Computed values

Crystal	Symmetry	Case	Method	Remark	Result
4H-SiC	-	Si vacancy next to F in an interstitial position (V_Si–F_i), 4H polytype, charge -2, spin 1/2, on the quasi-cubic site of Si, about Cs symmetry, nucleus: Si with 4 C at 1.83 to 1.90 Å, 1.83 Å from the atom with the most spin	PBEsol on HSE06 geometries	-	∫(ρ↑ − ρ↓) dV over the atom's Voronoi cell 0.019 electrons
corundum (Al2O3)	-	Al-site Y (Y_Al), charge +1, spin 1/2, about C1 symmetry, nucleus: Al with 5 O at 1.79 to 2.00 Å, 2.34 Å from the atom with the most spin	PBEsol on HSE06 geometries	-	∫(ρ↑ − ρ↓) dV over the atom's Voronoi cell -0.001 electrons
quartz (SiO2)	P3221	Si-site Cu (Cu_Si), charge -1, spin 1, about C2 symmetry, nucleus: Si with 4 O at 1.58 to 1.63 Å, 3.14 Å from the atom with the most spin, mean of 2 alike	PBEsol on HSE06 geometries	-	∫(ρ↑ − ρ↓) dV over the atom's Voronoi cell 0.008 electrons
α-Ge	-	vacancy (V_Ge), at the measured lattice, charge -2, spin 1, about C3v symmetry, nucleus: Ge with 4 Ge at 2.46 to 2.52 Å, 4.44 Å from the atom with the most spin, mean of 3 alike	DD-PBE0 on HSE06 geometries	the ground state is unsure; probably depends on the cell's size; sensitive to the k-mesh	∫(ρ↑ − ρ↓) dV over the atom's Voronoi cell 0.018 electrons
zinc-blende GaP	F-43m	O on P's site, charge 0, spin 1/2, about C3v symmetry, nucleus: P with 4 Ga at 2.35 to 2.39 Å, 4.42 Å from the atom with the most spin, mean of 6 alike	DFT-HSE06	-	∫(ρ↑ − ρ↓) dV over the atom's Voronoi cell 0.008 electrons; site-projected net spin of p character (PAW sphere) 0.003 electrons; d-orbital spin population in the atom's PAW sphere 0.001 electrons
ZrHfO4	Pc	oxygen divacancy (V_O–V_O), polar orthorhombic phase, Hf and Zr in alternate (001) planes, charge -1, spin 1/2, on the O site with 2 Hf and 2 Zr at a mean 2.19 Å and the O site with 2 Hf and 2 Zr at a mean 2.19 Å, about C1 symmetry, nucleus: Hf with 6 O at 2.04 to 2.23 Å, 3.86 Å from the atom with the most spin	DD-PBE0 on HSE06 geometries	this charge is never the stable one	∫(ρ↑ − ρ↓) dV over the atom's Voronoi cell 0.095 electrons
diamond cubic Si	Fd-3m	substitutional Zn dopant next to H in an interstitial position (Zn_Si–H_i), charge 0, spin 1/2, about C1 symmetry, nucleus: Si with 3 Si at 2.32 to 2.36 Å and 1 Zn at 2.37 Å, 4.0 Å from the atom with the most spin	DFT-HSE06	probably depends on the cell's size	∫(ρ↑ − ρ↓) dV over the atom's Voronoi cell 0.133 electrons; integrated s spin density inside the atomic PAW sphere 0.005 electrons; site-projected net spin of p character (PAW sphere) 0.057 electrons; d-orbital spin population in the atom's PAW sphere 0.002 electrons
HfSiO4	I41/amd	vacancy of O, charge -3, spin 1/2, about Cs symmetry, nucleus: Hf with 6 O at 2.20 to 2.74 Å, 1 Si at 2.53 Å and 1 Hf at 3.06 Å, with the most spin	DD-PBE0 on HSE06 geometries	the state is in doubt	∫(ρ↑ − ρ↓) dV over the atom's Voronoi cell 0.365 electrons